| crystal | case | theory | remark | transition level below conduction band (+1/-1) [eV] | transition level above valence band (+1/-1) [eV] |
|---|---|---|---|---|---|
| N on O's site in amorphous InGaZnO4 of low density (4.75 g/cm³) | at an O site originally bonded to Ga at 1.82 Å, In at 2.06 Å, In at 2.11 Å | DD-PBE0 | a learned potential made the glass; not checked against measurements, and a related check on crystals missed; one site in one model | 1.33 | 2.94 |